DFT results

Pd3Ni3GeSi2 [P-6] by PBEsol → heat of formation -0.63 eV/atom
monoclinic Ba2LaNbO6 [C2/m] by PBEsol → heat of formation -3.11 eV/atom
PbSi5C3Ge3 [P3m1] by rSCAN (remark: doubtful: it includes the strain energy of another functional's geometry) → heat of formation 0.22 eV/atom
rhombohedral RuPd [R-3m] by PBEsol (remark: doubtful: it includes the strain energy of another functional's geometry) → heat of formation 0.22 eV/atom
rhombohedral copper iron selenide [R-3m], started as C2/m by PET-OMat-S (machine-learned potential) → heat of formation -0.02 eV/atom
cubic Sb2Ti2O7 [Fd-3m] by r2SCAN → heat of formation -2.32 eV/atom
tetragonal Pb2TiVO6 [P4/mmm] by TPSS (remark: doubtful: it includes the strain energy of another functional's geometry) → heat of formation -2.14 eV/atom
tetragonal EuPb3 [P4/mmm] by PBEsol → heat of formation -0.46 eV/atom; vs measured: EuPb3 (AuCu3 type, Pm-3m): formation enthalpy = -41.94 kcal/mol (298 K, DTA)